[one-shot HSE06 on r2SCAN+rVV10 orbitals and geometries] self-standing TiO2(010) film of 6 cationic layers derived from the bulk brookite structure, indexed on a 9.2 × 5.4 × 5.1 Å cell, with 2 HF taken up on each face per 47 Å² cell (remark: not checked against measurements; sensitive to the arrangement of H; one-shot gaps come out too wide in this compound; the k-mesh can miss a band edge): electron affinity (EA) from the bulk conduction band minimum, higher-vacuum-level face = 4.72 eV, bulk-referenced electron affinity (lower-vacuum-level side) = 4.34 eV